Relaxed structures from a DFT study of Cr on Ga's site at the perfect basal screw dislocation in GaN (P63mc)

They can include metastable forms and reference structures, such as a clean host or a free molecule. Learned potentials proposed many of the starting structures, and made any amorphous part.

The defect in the dipole's cell (CrGa287N288, charge +1, net moment 2 μB), relaxed in r2SCAN:
576
Lattice="16.6421 -15.5336 1.5917 16.5744 15.5336 -1.592 0 0 12.7345" pbc="T T T"
N 23.273 7.42 -0.696
Ga 10.366 8.082 -0.626
N 12.207 7.451 -0.474
Ga 21.432 8.089 -0.517
N 21.439 10.038 -0.496
Ga 12.212 10.667 -0.488
N 21.425 4.869 -0.403
Ga 12.22 5.5 -0.416
N 17.739 7.458 -0.407
Ga 15.897 8.092 -0.398
N 15.901 10.041 -0.403
Ga 17.74 10.681 -0.397
N 15.905 4.864 -0.311
Ga 17.737 5.51 -0.32
N 17.735 12.63 -0.323
Ga 15.897 13.265 -0.299
N 12.205 2.263 -0.181
Ga 21.39 2.923 -0.24
N 17.722 2.273 -0.129
Ga 15.888 2.915 -0.141
N 15.927 -0.319 0.14
Ga 17.752 0.326 0.119
N 21.448 -0.318 0.214
Ga 12.239 0.318 0.182
N 3.859 2.275 0.209
Ga 29.74 2.913 0.192
N 17.766 -2.904 0.328
Ga 15.926 -2.269 0.302
Ga 23.254 0.329 0.316
N 25.988 2.25 0.344
N 12.244 -2.919 0.391
Ga 21.459 -2.277 0.426
N 10.429 -0.324 0.378
Ga 10.412 -2.267 0.533
N 23.297 -2.895 0.635
Ga 7.61 2.905 0.563
N 7.613 4.854 0.613
Ga 26.05 5.498 0.634
N 10.402 -5.504 0.651
Ga 23.307 -4.855 0.66
N 27.013 -5.497 0.939
Ga 6.701 -4.846 0.937
Ga 24.201 8.084 0.88
N 6.691 -2.894 0.964
Ga 24.213 2.901 1.032
N 24.219 4.846 0.981
Ga 9.444 5.49 0.966
N 9.431 7.444 0.952
Ga 27.024 -2.273 1.058
N 20.503 7.458 1.09
Ga 13.135 8.085 1.125
N 13.139 10.035 1.109
Ga 20.506 10.68 1.113
N 28.854 -2.917 1.201
Ga 4.855 -2.269 1.175
N 27.036 -0.323 1.206
N 9.393 2.249 1.245
N 13.148 4.86 1.2
Ga 20.496 5.513 1.194
N 14.976 7.453 1.194
Ga 18.661 8.096 1.178
N 18.666 10.044 1.186
Ga 14.977 10.674 1.191
Ga 6.644 0.352 1.318
N 18.664 4.87 1.277
Ga 14.981 5.503 1.267
N 14.976 12.624 1.277
Ga 18.66 13.267 1.277
N 4.838 -0.319 1.39
Ga 28.851 0.315 1.407
N 20.472 2.272 1.391
Ga 13.135 2.912 1.401
Ga 18.642 2.921 1.439
N 32.534 -0.318 1.452
Ga 1.149 0.328 1.479
N 14.969 2.27 1.466
N 14.994 -13.264 1.72
N 18.685 -0.317 1.735
Ga 14.998 0.321 1.714
Ga 18.679 -12.612 1.752
N 13.175 -0.323 1.79
Ga 20.505 0.334 1.756
N 28.806 2.261 1.773
Ga 4.794 2.927 1.841
N 18.696 -10.662 1.913
Ga 15.016 -10.031 1.921
N 15.007 -2.909 1.91
Ga 18.688 -2.269 1.913
Ga 26.987 2.911 1.944
N 13.177 -10.675 1.985
Ga 20.534 -10.021 2
N 15.006 -8.081 1.993
Ga 18.693 -7.44 2.01
N 18.696 -5.488 2.002
Ga 15.007 -4.858 1.995
N 20.528 -2.902 2.017
Ga 13.168 -2.272 1.956
N 24.294 -0.316 2.028
Ga 9.445 0.321 1.961
N 6.589 2.243 2.026
N 20.533 -8.072 2.097
Ga 13.168 -7.445 2.061
N 13.169 -5.499 2.076
Ga 20.536 -4.857 2.076
N 9.463 -8.091 2.234
N 9.463 -2.908 2.166
Ga 24.249 -2.267 2.236
N 26.994 4.85 2.179
Ga 6.663 5.489 2.194
Ga 24.236 -7.451 2.303
N 24.242 -5.493 2.272
Ga 9.471 -4.856 2.257
N 7.632 -5.499 2.505
Ga 26.081 -4.861 2.519
Ga 7.64 -2.254 2.546
N 23.269 7.442 2.494
N 26.072 -2.907 2.608
N 10.389 4.852 2.599
Ga 23.267 5.493 2.585
Ga 10.366 8.081 2.558
N 23.195 2.236 2.744
N 12.208 7.45 2.71
Ga 21.431 8.094 2.668
N 21.436 10.043 2.688
Ga 12.212 10.665 2.695
N 3.923 -2.903 2.765
Ga 29.782 -2.275 2.819
N 7.687 -0.312 2.757
Ga 26.058 0.313 2.809
Ga 10.378 2.908 2.835
N 21.43 4.874 2.781
Ga 12.22 5.499 2.768
N 17.74 7.457 2.777
Ga 15.899 8.091 2.785
N 15.902 10.04 2.781
Ga 17.74 10.68 2.787
Ga 21.398 2.926 2.944
N 15.907 4.864 2.873
Ga 17.739 5.509 2.863
N 17.736 12.63 2.861
Ga 15.898 13.264 2.885
N 2.076 -0.316 3.046
N 29.784 -0.324 2.982
Ga 3.901 0.34 3.031
N 12.206 2.263 3.003
Ga 15.893 2.915 3.042
Ga 31.611 0.32 3.062
N 17.728 2.273 3.054
N 17.754 -13.26 3.32
Ga 15.925 -12.619 3.328
N 15.928 -0.318 3.324
Ga 17.754 0.326 3.302
N 21.447 -0.32 3.395
Ga 12.24 0.318 3.367
N 3.859 2.275 3.392
Ga 29.747 2.912 3.374
N 15.936 -10.67 3.498
Ga 17.774 -10.026 3.51
N 17.767 -2.903 3.512
Ga 15.927 -2.268 3.486
Ga 23.252 0.341 3.472
N 26 2.245 3.532
N 21.462 -10.656 3.593
Ga 12.255 -10.031 3.602
N 17.769 -8.076 3.595
Ga 15.93 -7.442 3.585
N 15.931 -5.493 3.588
Ga 17.77 -4.855 3.585
N 12.245 -2.918 3.575
Ga 21.459 -2.275 3.608
N 10.429 -0.324 3.562
N 12.238 -8.084 3.659
Ga 21.464 -7.443 3.704
N 21.468 -5.489 3.684
Ga 12.243 -4.863 3.673
Ga 10.412 -2.267 3.716
Ga 7.609 2.905 3.747
Ga 10.4 -7.446 3.812
N 10.403 -5.498 3.836
Ga 23.307 -4.853 3.842
N 23.298 -2.894 3.817
N 7.613 4.854 3.796
Ga 26.054 5.497 3.811
N 23.302 -8.089 3.874
N 27.013 -5.499 4.123
Ga 6.7 -4.847 4.12
N 6.691 -2.894 4.147
Ga 9.444 5.49 4.15
N 9.431 7.445 4.136
Ga 24.203 8.092 4.063
Ga 27.024 -2.276 4.239
Ga 24.225 2.908 4.194
N 24.222 4.852 4.163
N 20.502 7.46 4.275
Ga 13.136 8.085 4.309
N 13.139 10.035 4.293
Ga 20.505 10.682 4.296
N 28.855 -2.919 4.384
Ga 4.855 -2.27 4.358
N 27.04 -0.327 4.387
N 9.393 2.249 4.429
N 13.149 4.86 4.385
Ga 20.499 5.515 4.374
N 14.977 7.452 4.377
Ga 18.661 8.096 4.362
N 18.665 10.045 4.37
Ga 14.978 10.673 4.375
Ga 6.644 0.352 4.502
N 18.667 4.87 4.461
Ga 14.983 5.502 4.451
N 14.976 12.623 4.461
Ga 18.66 13.268 4.461
N 4.837 -0.319 4.574
N 32.536 -0.319 4.637
Ga 28.854 0.313 4.589
N 20.476 2.274 4.581
Ga 13.137 2.912 4.585
Ga 18.647 2.921 4.623
Ga 1.149 0.328 4.663
N 14.973 2.27 4.65
N 15 -13.265 4.906
Ga 18.678 -12.612 4.935
N 18.687 -0.317 4.919
Ga 15 0.322 4.899
Ga 20.507 0.336 4.937
N 13.176 -0.322 4.974
N 28.814 2.259 4.957
Ga 4.794 2.927 5.024
N 18.696 -10.662 5.096
Ga 15.017 -10.031 5.104
N 15.008 -2.909 5.094
Ga 13.169 -2.271 5.14
Ga 18.689 -2.268 5.096
Ga 9.445 0.32 5.145
Ga 26.999 2.911 5.114
N 13.179 -10.676 5.169
Ga 20.534 -10.021 5.184
N 15.007 -8.082 5.177
Ga 13.169 -7.445 5.244
Ga 18.693 -7.439 5.194
N 18.696 -5.488 5.185
Ga 15.008 -4.858 5.179
N 20.529 -2.902 5.2
N 24.295 -0.312 5.212
N 6.589 2.243 5.21
N 20.533 -8.071 5.281
N 13.17 -5.499 5.259
Ga 20.536 -4.857 5.259
N 9.464 -8.09 5.417
Ga 9.472 -4.852 5.441
N 9.463 -2.905 5.35
Ga 24.249 -2.263 5.416
N 26.998 4.849 5.36
Ga 6.663 5.49 5.378
Ga 24.235 -7.45 5.487
N 24.242 -5.492 5.456
N 7.634 -5.492 5.69
Ga 26.081 -4.862 5.701
Ga 7.64 -2.254 5.729
N 23.27 7.447 5.677
Ga 10.366 8.083 5.742
N 26.071 -2.907 5.789
N 10.389 4.852 5.782
Ga 23.268 5.501 5.757
N 3.923 -2.901 5.949
N 7.687 -0.312 5.941
N 12.207 7.451 5.894
Ga 21.43 8.097 5.85
N 21.437 10.045 5.872
Ga 12.212 10.665 5.879
Ga 29.782 -2.277 6.002
Ga 26.057 0.309 5.978
N 23.198 2.238 5.95
Ga 10.378 2.908 6.018
N 21.434 4.877 5.965
Ga 12.22 5.5 5.952
Ga 17.741 5.508 6.047
N 17.741 7.457 5.961
Ga 15.899 8.091 5.969
N 15.902 10.04 5.966
Ga 17.74 10.681 5.97
N 17.736 12.63 6.045
Ga 21.404 2.931 6.131
N 15.909 4.863 6.057
Ga 15.898 13.264 6.069
N 2.077 -0.316 6.23
N 29.783 -0.325 6.167
Ga 3.902 0.34 6.215
Ga 31.611 0.319 6.247
N 12.206 2.263 6.186
N 17.736 2.274 6.242
Ga 15.897 2.914 6.228
N 17.755 -13.26 6.505
Ga 15.926 -12.62 6.513
N 15.931 -0.318 6.508
Ga 17.758 0.326 6.486
N 21.448 -0.319 6.578
Ga 12.24 0.318 6.55
N 3.859 2.275 6.576
Ga 29.747 2.91 6.559
N 15.936 -10.67 6.683
Ga 17.774 -10.026 6.694
N 17.768 -2.902 6.696
Ga 15.928 -2.268 6.67
N 10.429 -0.323 6.746
Ga 23.251 0.345 6.652
N 26.015 2.246 6.714
N 21.462 -10.656 6.777
Ga 12.258 -10.032 6.784
N 12.24 -8.085 6.843
N 17.77 -8.076 6.778
Ga 15.931 -7.442 6.769
N 15.932 -5.493 6.772
Ga 17.771 -4.854 6.768
N 12.245 -2.917 6.759
Ga 21.459 -2.274 6.79
Ga 21.464 -7.442 6.887
N 21.469 -5.486 6.868
Ga 12.244 -4.863 6.857
Ga 10.412 -2.266 6.901
Ga 7.609 2.905 6.93
Ga 10.402 -7.445 6.992
N 10.403 -5.498 7.02
Ga 23.308 -4.85 7.025
N 23.299 -2.888 7
N 7.613 4.855 6.98
Ga 26.064 5.503 6.988
N 23.302 -8.088 7.057
Ga 24.204 8.088 7.248
N 27.012 -5.496 7.308
Ga 6.701 -4.845 7.305
N 6.691 -2.893 7.332
Ga 24.267 2.942 7.336
N 24.229 4.867 7.339
Ga 9.443 5.491 7.333
N 9.431 7.445 7.319
Ga 27.023 -2.28 7.418
Ga 4.855 -2.269 7.542
N 20.503 7.461 7.458
Ga 13.135 8.086 7.493
Ga 18.661 8.097 7.545
N 13.138 10.037 7.477
Ga 20.505 10.681 7.481
N 28.854 -2.918 7.568
N 27.034 -0.328 7.564
N 9.393 2.249 7.612
N 13.148 4.86 7.568
N 18.67 4.868 7.646
Ga 14.982 5.503 7.634
Ga 20.498 5.517 7.554
N 14.976 7.453 7.561
N 18.666 10.045 7.554
Ga 14.977 10.674 7.559
N 14.974 12.624 7.645
Ga 18.66 13.268 7.644
Ga 6.644 0.352 7.685
N 4.838 -0.319 7.758
N 32.535 -0.319 7.822
Ga 1.149 0.328 7.848
Ga 28.852 0.308 7.772
N 14.971 2.27 7.831
N 20.499 2.275 7.779
Ga 13.136 2.912 7.768
Ga 18.654 2.92 7.811
N 14.999 -13.266 8.092
Ga 18.679 -12.612 8.12
N 18.692 -0.314 8.105
Ga 14.999 0.322 8.081
Ga 20.515 0.334 8.124
N 28.809 2.254 8.147
N 13.176 -0.323 8.157
Ga 4.794 2.927 8.208
N 18.696 -10.661 8.28
Ga 15.018 -10.031 8.288
N 15.007 -2.909 8.277
Ga 13.169 -2.271 8.324
Ga 18.69 -2.267 8.28
Ga 9.445 0.321 8.329
Ga 27.001 2.906 8.294
N 13.179 -10.679 8.353
Ga 20.534 -10.021 8.367
N 15.006 -8.082 8.361
Ga 13.169 -7.446 8.427
Ga 18.694 -7.439 8.377
N 13.17 -5.5 8.443
N 18.697 -5.487 8.369
Ga 15.008 -4.858 8.362
Ga 20.537 -4.855 8.443
N 20.531 -2.898 8.385
N 24.274 -0.29 8.41
N 6.589 2.243 8.393
N 20.533 -8.071 8.464
N 9.463 -2.907 8.534
N 26.997 4.838 8.543
N 9.467 -8.089 8.6
N 24.242 -5.489 8.639
Ga 9.472 -4.854 8.626
Ga 24.242 -2.259 8.6
Ga 6.663 5.49 8.561
Ga 24.236 -7.449 8.67
N 7.634 -5.495 8.875
Ga 26.079 -4.857 8.886
Ga 7.64 -2.254 8.913
Ga 23.266 5.488 8.935
N 23.271 7.434 8.863
Ga 10.366 8.083 8.924
N 26.067 -2.897 8.973
N 10.389 4.852 8.965
Ga 21.431 8.094 9.035
N 3.923 -2.902 9.134
N 7.687 -0.312 9.125
Ga 26.044 0.29 9.149
Ga 12.22 5.5 9.135
N 12.207 7.452 9.077
N 17.74 7.457 9.144
N 15.902 10.041 9.149
N 21.438 10.042 9.055
Ga 12.21 10.669 9.063
Ga 29.781 -2.276 9.187
N 23.245 2.295 9.229
Ga 10.378 2.908 9.202
N 15.907 4.864 9.24
N 21.431 4.879 9.15
Ga 17.739 5.509 9.229
Ga 15.898 8.091 9.153
Ga 17.74 10.681 9.154
N 17.735 12.631 9.228
Ga 21.383 2.944 9.343
Ga 15.897 13.265 9.252
N 2.077 -0.316 9.414
N 29.78 -0.324 9.351
Ga 3.902 0.34 9.399
Ga 31.609 0.32 9.43
N 12.205 2.263 9.369
N 17.727 2.273 9.42
Ga 15.892 2.915 9.408
N 17.755 -13.26 9.689
Ga 15.926 -12.619 9.698
N 15.929 -0.318 9.691
Ga 12.239 0.318 9.733
Ga 17.755 0.326 9.669
Ga 29.745 2.914 9.746
N 21.456 -0.311 9.77
N 3.859 2.275 9.76
N 15.936 -10.67 9.867
Ga 17.774 -10.025 9.878
N 12.244 -2.919 9.942
N 17.768 -2.903 9.879
Ga 15.927 -2.269 9.853
N 10.429 -0.324 9.929
Ga 23.269 0.306 9.909
N 25.936 2.277 9.914
N 21.463 -10.656 9.96
Ga 12.262 -10.033 9.969
N 12.238 -8.088 10.027
N 17.77 -8.075 9.962
Ga 15.931 -7.442 9.952
N 15.932 -5.493 9.956
Ga 12.243 -4.864 10.04
Ga 17.77 -4.855 9.952
Ga 21.458 -2.275 9.977
Ga 21.464 -7.442 10.071
N 21.469 -5.486 10.051
Ga 10.412 -2.267 10.084
Ga 7.61 2.905 10.114
N 23.302 -8.087 10.241
Ga 10.401 -7.448 10.178
N 10.402 -5.502 10.206
Ga 23.307 -4.851 10.209
N 23.299 -2.888 10.184
N 7.613 4.855 10.163
Ga 26.066 5.483 10.169
Ga 24.201 8.087 10.431
N 27.012 -5.495 10.489
Ga 6.701 -4.846 10.488
N 6.691 -2.894 10.516
N 24.216 4.77 10.512
Ga 9.444 5.491 10.517
N 9.431 7.445 10.502
Ga 27.019 -2.267 10.605
Cr 24.239 2.871 10.61
N 20.501 7.461 10.642
Ga 4.855 -2.269 10.726
N 27.023 -0.305 10.745
Ga 20.493 5.52 10.744
N 14.976 7.453 10.744
Ga 13.135 8.087 10.675
Ga 18.659 8.097 10.729
N 13.138 10.037 10.659
N 18.666 10.045 10.737
Ga 14.976 10.675 10.742
Ga 20.506 10.679 10.664
N 28.849 -2.912 10.751
N 9.393 2.249 10.796
N 13.148 4.86 10.751
N 18.665 4.871 10.828
Ga 14.981 5.503 10.817
N 14.974 12.625 10.828
Ga 18.66 13.267 10.828
N 4.838 -0.319 10.941
Ga 6.644 0.352 10.869
N 20.461 2.272 10.95
N 32.534 -0.318 11.005
Ga 1.149 0.328 11.031
Ga 28.846 0.317 10.954
N 14.97 2.27 11.015
Ga 13.135 2.912 10.951
Ga 18.634 2.922 10.994
N 14.997 -13.265 11.275
Ga 18.679 -12.612 11.303
N 13.175 -0.323 11.34
N 18.685 -0.317 11.287
Ga 14.998 0.321 11.265
Ga 20.503 0.334 11.309
N 28.79 2.265 11.32
Ga 4.794 2.927 11.392
N 13.178 -10.676 11.539
N 18.696 -10.661 11.464
Ga 15.018 -10.03 11.472
N 15.006 -8.082 11.544
Ga 15.008 -4.858 11.546
N 15.007 -2.91 11.46
Ga 13.168 -2.272 11.507
Ga 18.687 -2.27 11.464
Ga 9.445 0.321 11.512
Ga 26.982 2.927 11.513
Ga 20.534 -10.021 11.551
N 20.533 -8.071 11.647
Ga 13.169 -7.445 11.611
Ga 18.693 -7.439 11.561
N 13.17 -5.5 11.626
N 18.696 -5.488 11.553
Ga 20.536 -4.857 11.627
N 20.529 -2.9 11.568
N 24.292 -0.32 11.598
N 6.59 2.243 11.577
N 9.462 -2.907 11.717
N 26.992 4.86 11.732
Ga 6.663 5.49 11.745
N 9.458 -8.107 11.782
N 24.243 -5.49 11.822
Ga 9.471 -4.854 11.809
Ga 24.249 -2.274 11.791
Ga 24.236 -7.449 11.854
N 7.634 -5.498 12.058
Ga 26.082 -4.859 12.069
Ga 7.64 -2.254 12.097
N 10.389 4.852 12.149
Ga 23.259 5.473 12.145
N 26.074 -2.902 12.157
N 3.923 -2.904 12.317
N 7.687 -0.312 12.308
N 23.208 2.242 12.271
Ga 29.78 -2.273 12.37
Ga 26.057 0.316 12.364
Ga 10.378 2.908 12.385
N 29.777 -0.32 12.531
N 2.077 -0.316 12.597
Ga 3.902 0.34 12.582
Ga 31.608 0.32 12.612
N 17.755 -13.26 12.872
Ga 15.926 -12.619 12.881
N 15.936 -10.67 13.05
N 21.463 -10.656 13.144
Ga 17.774 -10.025 13.061
N 17.769 -8.076 13.145
Ga 15.93 -7.442 13.136
N 15.931 -5.493 13.139
Ga 17.77 -4.855 13.136
Ga 12.258 -10.028 13.154
N 12.237 -8.083 13.21
N 21.468 -5.489 13.235
Ga 12.242 -4.865 13.224
Ga 21.464 -7.444 13.254
N 23.302 -8.088 13.424
Ga 10.398 -7.452 13.362
